At the r2SCAN+rVV10 level, Hf2RhAu3 in P4mm shows a calculated band gap Eg of 0.00 eV.
According to r2SCAN meta-GGA, the yttrium zinc indium oxide YZn₃InO₆ in #160 (using the ScZn₃InO₆ cell parameters) has a mean NN distance of 1.982 Å and an average nearest-neighbor distance at the 5-coordinate Y site of 2.105 Å.
At the evGW@r2SCAN level, the beryllium zinc selenide BeZnSe₂ in #31 shows a calculated smallest valence-to-conduction band gap at the same k-point of 3.642 eV.
At the SCAN0 level, BaSrLaRuO₆ in #146 (remark: not the ground state) shows a calculated band gap Eg of 3.63 eV.
According to r2SCAN meta-GGA, the ruthenium aluminum chloride RuAlCl₆ in #166 (ε_[0001] = +2%, uniaxial) (remark: not the ground state) has a total magnetic moment per atom of 0.00 μ_B/atom.
According to PET-MAD-S 1.6 (machine-learned potential), ordered In₀.₂₅Al₀.₇₅P₀.₅As₀.₅ in #35 has a formation energy of -0.58 eV atom⁻¹.
According to r2SCAN meta-GGA, ordered AlP₀.₂₅As₀.₂₅Sb₀.₅ in #38 has a hole effective mass (harmonic mean over directions) of 0.243 m0 and a highest zone-center phonon frequency of the computed cell of 374.5 cm⁻¹.
According to PBEsol+D3(BJ), Ga₄Al₂P₃As₃ in #115 (remark: doubtful: it includes the strain energy of another functional's geometry) has a formation energy of -0.35 eV atom⁻¹.
At the DFT-LDA level, the strontium calcium palladium silicide Sr₂CaPd₃Si₆ in #12 shows a near-Fermi-level density of states (DOS, window half-width ≈ 0.4 eV) of 0.305 states/eV per atom.
At the HSE06 hybrid DFT level, InGa5AlP7 in R3m (on the lattice of InGa5AlAs7) shows a calculated band gap Eg of 1.46 eV.
At the PET-OMat-S (machine-learned potential) level, Hf4Sb3AsBi4 in I4mm shows a polycrystalline shear modulus in the Voigt-Reuss-Hill approximation of 28.32 GPa, a Hill-averaged Young's modulus of 76.23 GPa, a highest zone-center phonon frequency of the computed cell of 169.6 cm⁻¹, an excess enthalpy over a mechanical mixture of P4/nmm HfAsBi and P4/nmm HfSbBi of 18.45 meV/atom, a Poisson's ratio (Voigt–Reuss–Hill average) of 0.346 and a longitudinal wave speed cL in a polycrystal of 3.361 km s⁻¹.
According to DFT (PBEsol), ordered Ga₀.₂Al₀.₈As in #82 has a calculated smallest valence-to-conduction band gap at the same k-point of 1.609 eV.
At the HISS level, Na2CdSnS4 in I-4 (+2.25% shear strain between [110] and [001]) shows a calculated band gap Eg of 3.50 eV.
At the HSE06 hybrid DFT level, RhCo₂Al₄ intermetallic in #166 shows a near-Fermi-level density of states (DOS, window half-width ≈ 0.2 eV) of 0.478 states/eV per atom.
According to HSE06+BSE, Mg₂TiO₄ (magnesium orthotitanate) in #12 (using the Mg₂HfO₄ cell parameters) has a binding energy of the lowest Q = 0 exciton of 1.263 eV, a lowest dipole-allowed exciton energy of 3.236 eV and a real part of the complex refractive index at 589 nm with excitonic effects of 2.179. When unstrained Mg2TiO4 (cubic, Fd-3m) is measured, the refractive index is 1.959 (at 589 nm).
At the DFT-LDA level, Pd₅Cd intermetallic in #65 shows a near-Fermi-level density of states (DOS, window half-width ≈ 0.2 eV) of 1.168 states/eV per atom.